Computed values

We ran r2SCAN meta-GGA on rhombohedral Al2 O3 [R-3c] (corundum crystal structure, unconfined compression parallel to [0001], other σ_ij = 0) and found that its interatomic distance of the most elongated Al-O neighbor pair at 10% strain in compression is 1.837 Å, its interatomic distance of the most elongated Al-O neighbor pair at 12% strain in compression is 1.836 Å, its interatomic distance of the most elongated Al-O neighbor pair at 14% strain in compression is 1.836 Å, its interatomic distance of the most elongated Al-O neighbor pair at 16% strain in compression is 1.837 Å, its interatomic distance of the most elongated Al-O neighbor pair at 18% strain in compression is 1.839 Å and its interatomic distance of the most elongated Al-O neighbor pair at 20% strain in compression is 1.842 Å.